Calculated properties

When BaGa2TiO6 (barium gallium titanium oxide) (space group C2/c, monoclinic) is calculated with r2SCAN meta-GGA, the energy of formation is -2.70 eV per atom.
We ran r2SCAN meta-GGA on BeB9O13(OH)3 (space group P1, triclinic) and found that its energy of formation is -2.33 eV per atom.
When Sc4As2S3 (space group P-1, triclinic) is calculated with r2SCAN+rVV10, the energy of formation is -1.91 eV per atom.
When TeSe2 (space group P3m1, trigonal) is calculated with r2SCAN+D4, the energy of formation is 0.07 eV per atom.
When Mn2CN (space group P-6m2, hexagonal) is calculated with r2SCAN meta-GGA, the energy of formation is 0.02 eV per atom.
We ran r2SCAN+rVV10 on CdAl3Sb5 (cadmium aluminum antimonide) (space group P2_1, monoclinic) and found that its energy of formation is -0.15 eV per atom.
When NiCu4P2 (nickel copper phosphide) (space group Cmcm, orthorhombic) is calculated with r2SCAN+rVV10, the energy of formation is -0.17 eV per atom.
When YZr2Te3 (yttrium zirconium telluride) (space group P6_3/mmc, hexagonal) is calculated with r2SCAN+rVV10, the energy of formation is -1.14 eV per atom.
When ZrVSbO7 (space group P2/c, monoclinic) is calculated with r2SCAN+rVV10, the energy of formation is -2.55 eV per atom.
When LuBiSnO6 (space group Pna21) is calculated with r2SCAN+rVV10, the energy of formation is -2.13 eV per atom.
We ran r2SCAN meta-GGA on CaCuZnMnSe4 (space group Cm, monoclinic) and found that its energy of formation is -1.06 eV per atom.
When Zn2SnO4 (zinc tin oxide) (space group C2/m, monoclinic) is calculated with r2SCAN+rVV10, the energy of formation is -1.75 eV per atom.